Calculated properties

| formula | space group | theory | DOS at the Fermi level [per eV per atom] |
|---|---|---|---|
| CaRh2B2 | No. 139 | r²SCAN | 0.087 |
| ordered Mg0.5Zn0.5In | No. 123 | r²SCAN | 0.34 |
| Sc3Cu8Ag | No. 156 | r²SCAN | 0.68 |
| Pd3Hg | No. 139 | r²SCAN | 0.56 |
| La3PtO7 | No. 63 | r²SCAN | 0.40 |
| MgPdCuGa | No. 216 | r²SCAN | 0.29 |
| Fr2NaEuI6 | No. 225 | r2SCAN+rVV10 | 0.61 |
| UAs2 | No. 62 | r²SCAN | 0.36 |
| ZrPdAuAl | No. 186 | r²SCAN | 0.63 |
| VAu2 | Immm | r²SCAN | 0.44 |
| ScCo4Ge6 | No. 121 | r²SCAN | 0.46 |
| Zr2WAl3 | R-3m | r²SCAN | 0.68 |
| Y2AuB2 | No. 65 | r²SCAN | 0.63 |
| ScZrCoPt | F-43m | r²SCAN | 0.57 |
| ordered Sr0.8Ca0.2Mg | No. 123 | r²SCAN | 0.85 |
| Sc5Sb3 | No. 62 | r²SCAN | 0.61 |